First-principles data

formula  space group  system  functional  remark  result
chalcopyrite magnesium germanium phosphide  -  neutral P-site vacancy (VP), 32-atom supercell  r2SCAN+D3(BJ)  -  total magnetization of the cell 0.998 μB; largest local magnetic moment (spin contribution) 0.126 μB
ordered Ga0.25Al0.75N  No. 8  neutral N-site vacancy (VN) (site 6 of 8), 32-atom supercell  LDA  doubtful  total magnetization of the cell 0.013 μB; largest local magnetic moment (spin contribution) 0.003 μB
MnPd2Li  No. 225  neutral Li-site vacancy (VLi), 32-atom supercell  optB88-vdW  doubtful  total magnetization of the cell 35.81 μB
GeSi11  No. 8  neutral Si-site vacancy (VSi) (site 3 of 11), 36-atom supercell  PBE  doubtful: the moment doesn't fit the electron count, so bands are partly filled on this k-mesh  total magnetization of the cell 0.500 μB; largest local magnetic moment (spin contribution) 0.234 μB
ordered Ga0.5Al0.5N  No. 156  Mg-on-Al substitution (MgAl), 1 in every 9 substituted  r²SCAN  doubtful: the moment doesn't fit the electron count, so bands are partly filled on this k-mesh  total magnetization of the cell 0.782 μB; largest local magnetic moment (spin contribution) 0.044 μB
2H-copper indium oxide  -  neutral Cu-on-In antisite (CuIn), 32-atom supercell  PBE  -  total magnetization of the cell 1.999 μB; largest local magnetic moment (spin contribution) 0.715 μB
scandium chromite (ScCrO3)  No. 161  neutral Sc-on-Cr antisite (ScCr), 40-atom supercell  PBE  -  total magnetization of the cell 21 μB; largest local magnetic moment (spin contribution) 2.782 μB
In3P2As  No. 25  neutral As interstitial (As_i), 24-atom supercell  PBEsol  doubtful  total magnetization of the cell 0.331 μB; largest local magnetic moment (spin contribution) 0.059 μB
ordered W0.5Mo0.5O3  No. 38  neutral H interstitial defect (H_i), 32-atom supercell  rev-vdW-DF2  doubtful  total magnetization of the cell 0.081 μB; largest local magnetic moment (spin contribution) 0.012 μB
B2Al3P4As  No. 160  neutral P-site vacancy (VP) (site 3 of 4), 40-atom supercell  r²SCAN  -  total magnetization of the cell 1 μB; largest local magnetic moment (spin contribution) 0.305 μB
In2Al2AsPSb2  Pmm2  Sn substituting for Al (next to 2 P and 2 Sb), 25% Sn  PBE+D3  doubtful  total magnetization of the cell 0.468 μB; largest local magnetic moment (spin contribution) 0.126 μB
ordered MoS0.5Se1.5  No. 187  I-on-Se substitution (ISe) (site 1 of 3), 5.56% I-doped  PBE+D3(BJ)  doubtful  total magnetization of the cell 0.249 μB; largest local magnetic moment (spin contribution) 0.053 μB
magnesium metavanadate (MgV2O6)  No. 38  P-on-O substitution (P_O) (1-fold site), 1 in every 24 substituted  PBEsol  -  total magnetization of the cell 1 μB; largest local magnetic moment (spin contribution) 0.287 μB
TiSiC2  No. 8  P-on-C substitution (PC) (site 3 of 10), 1 in every 20 substituted  PBEsol  -  total magnetization of the cell 0.995 μB; largest local magnetic moment (spin contribution) 0.186 μB
LiSiNO  Pca21  Cd substituting for Li, 1 in 8  PBE  doubtful  total magnetization of the cell 0.926 μB
B2PN  No. 115  Si-on-B substitution (SiB), 6.25% Si-doped  PBE  doubtful  total magnetization of the cell 0.181 μB; largest local magnetic moment (spin contribution) 0.012 μB